{"formula": "ScGa₂AlO₆", "sg": "No. 15", "case": "(001) surface, 10.3 Å thick layer", "xc": "PBEsol", "ionisation energy [eV]": 6.6}
{"formula": "La₂FeAlO₆", "sg": "No. 87", "case": "(100) surface, 5.4 Å thick layer", "xc": "PBEsol+DMFT", "remark": "not the ground state", "calculated energy gap [eV]": 3.5}
{"formula": "Mn₄GaAl₅", "sg": "No. 12", "case": "(100) surface, 17.7 Å thick layer", "xc": "MACE-MPA-0 (machine-learned potential)", "surface energy γ [J/m²]": 1.7}
{"formula": "Ti₂Ag", "sg": "No. 139", "case": "Pb-on-Ag substitution (PbAg), 1/9 substitution", "xc": "r²SCAN", "substitution energy E_sub [eV]": 0.1}
{"formula": "BaY₂Se₃", "sg": "No. 12", "xc": "SevenNet-l3i5 (machine-learned potential)", "average volume per atom [Å3/atom]": 28}
{"formula": "SiBiTe3", "sg": "R-3", "case": "sheet, 2 layers", "xc": "HSE06+D3", "energy of cleavage [J/m²]": 0.2}
{"formula": "InGaSe2", "sg": "P3m1", "case": "Bi substituting for Se (site 4 of 4), 1 in 16", "xc": "HSE03", "calculated largest spacing between adjacent energy levels near the Fermi level [eV]": 0.476, "calculated gap between the highest occupied and lowest unoccupied levels [eV]": 0.000}
{"formula": "TiAl3", "sg": "P63/mmc", "case": "neutral Al-on-Ti antisite, 48-atom cell", "xc": "r²SCAN", "electronic density of states near the Fermi level (within about 0.4 eV) [states/eV per atom]": 0.482}
{"formula": "double perovskite Ba₂YMoO₆", "case": "La-on-Y substitution (LaY), 1/4 substitution", "xc": "PBEsol", "substitution energy E_sub [eV]": 1.5}
{"formula": "YHf₂N₃", "sg": "No. 164", "xc": "PET-OMAD-S (machine-learned potential)", "lowest zone-centre optic mode frequency (negative when imaginary) [1/cm]": 108.3}
{"formula": "TiMo₃S₆Se₂", "sg": "No. 6", "case": "neutral Ti on the Mo site (TiMo) (site 3 of 3), 24 atoms per supercell", "xc": "HSE06+D3(BJ)", "electronic density of states near the Fermi level (within about 0.4 eV) [states/eV per atom]": 0.367}
{"formula": "LuSeO₃F", "sg": "No. 11", "case": "Br-on-O substitution (BrO) (3-fold site), 1/12 substitution", "xc": "HSE06", "calculated largest spacing between adjacent energy levels near the Fermi level [eV]": 2.416, "calculated gap between the highest occupied and lowest unoccupied levels [eV]": 2.416, "total spin moment per cell [μB]": 1}